Computed values

At the r2SCAN molecular dynamics level, the recoil ejection of Cl from the surface of monolayer MoS2 with 2.9 Cl per nm² added (individual trajectory of chlorine recoiling perpendicularly outward from 4.29 Å below the slab's highest atom, initial kinetic energy 4.789 eV, 2 Cl–Mo bonds to the surface, 0 K, 1.40 nm² cell) shows a backward pull on the Cl atom 125.3 fs into the trajectory of 0.27 eV/Å, a backward pull on the Cl atom 159.27 fs into the trajectory of 0.15 eV/Å, a backward pull on the Cl atom 193.25 fs into the trajectory of 0.06 eV/Å, a backward pull on the Cl atom 227.22 fs into the trajectory of 0.07 eV/Å, a backward pull on the Cl atom 265.44 fs into the trajectory of 0.06 eV/Å and a backward pull on the Cl atom 307.9 fs into the trajectory of 0.03 eV/Å.